First-principles data

Formula	Space group	Case	Theory	Result
2H-AlN	-	pair made of a substitutional Ti impurity at the Al site and a substitutional C impurity at the N site (Ti_{Al}–C_{N}), charge -1, Cs symmetry, atom: the defect's C, with 3 Al and 1 Ti as neighbours	r²SCAN	on-site force constant along the stiffest axis (all other atoms fixed) 26.3 eV/Å²; middle eigenvalue of the on-site force-constant matrix with all other atoms held fixed 25.1 eV/Å²; smallest eigenvalue of the on-site force-constant matrix with all other atoms held fixed 21.5 eV/Å²
3C-CSi	F-43m	pair made of a substitutional O impurity at the C site and a substitutional B impurity at the C site (O_{C}–B_{C}), 3C polytype, charge +1, Cs symmetry, atom: the defect's O, with 4 Si as neighbours	r²SCAN	on-site force constant along the stiffest axis (all other atoms fixed) 11.3 eV/Å²; middle eigenvalue of the on-site force-constant matrix with all other atoms held fixed 9.95 eV/Å²; smallest eigenvalue of the on-site force-constant matrix with all other atoms held fixed 7.61 eV/Å²
monoclinic Ga2O3	-	substitutional Cl impurity at the O site (Cl_{O}), charge +1, at a 3-fold site of O, Cs symmetry, atom: the defect's Cl, with 3 Ga and 2 O as neighbours	r²SCAN	on-site force constant along the stiffest axis (all other atoms fixed) 15.2 eV/Å²; middle eigenvalue of the on-site force-constant matrix with all other atoms held fixed 8.69 eV/Å²; smallest eigenvalue of the on-site force-constant matrix with all other atoms held fixed 7.23 eV/Å²
HfZrO4	Pc	La on Zr's site next to interstitial H, polar orthorhombic phase, Hf and Zr in alternate (001) planes, charge 0, C1 symmetry, atom: the defect's H, with 1 O, 1 Hf, 1 Zr and 1 La as neighbours	r²SCAN	on-site force constant along the stiffest axis (all other atoms fixed) 45.1 eV/Å²; middle eigenvalue of the on-site force-constant matrix with all other atoms held fixed 3.09 eV/Å²; smallest eigenvalue of the on-site force-constant matrix with all other atoms held fixed 1.59 eV/Å²; harmonic zero-point energy difference (H minus D) 89 meV
wurtzite GaN	P63mc	Cd on Ga's site next to interstitial F, charge -1, C1 but nearly Cs symmetry, atom: the defect's F, with 3 Ga, 4 N and 1 Cd as neighbours	r²SCAN	on-site force constant along the stiffest axis (all other atoms fixed) 15.7 eV/Å²; middle eigenvalue of the on-site force-constant matrix with all other atoms held fixed 13.1 eV/Å²; smallest eigenvalue of the on-site force-constant matrix with all other atoms held fixed 7.66 eV/Å²
rock-salt MgO	-	pair made of a substitutional N impurity at the O site and a substitutional B impurity at the Mg site (N_{O}–B_{Mg}), charge -2, C4v symmetry, atom: the defect's B, with 1 N, 4 O and 7 Mg as neighbours	r²SCAN	on-site force constant along the stiffest axis (all other atoms fixed) 41.1 eV/Å²; middle eigenvalue of the on-site force-constant matrix with all other atoms held fixed 9.12 eV/Å²; smallest eigenvalue of the on-site force-constant matrix with all other atoms held fixed 9.06 eV/Å²
2H-S2W	P63/mmc	pair made of an interstitial H atom and a W vacancy (H_{i}–V_{W}), 2H polytype, at the measured lattice, charge -2, Cs symmetry, atom: the defect's H, with 1 S as neighbours	r²SCAN	on-site force constant along the stiffest axis (all other atoms fixed) 23.7 eV/Å²; middle eigenvalue of the on-site force-constant matrix with all other atoms held fixed 1.80 eV/Å²; smallest eigenvalue of the on-site force-constant matrix with all other atoms held fixed 1.70 eV/Å²; harmonic zero-point energy difference (H minus D) 70 meV